Calculated properties

We ran r2SCAN+rVV10 on yttrium and vanadium co-doped ZrO2, antipolar orthorhombic phase (Pbca), at 3.12% and 3.12% of cation sites, respectively (0 GPa, Zr30YVO64 quasirandom supercell, single configuration) and found that its Q_Bader(Y), mean is 2.25 e, its Q_Bader(Zr), mean is 2.69 e, its Q_Bader(V), mean is 2.33 e and its Q_Bader(O), mean is -1.33 e.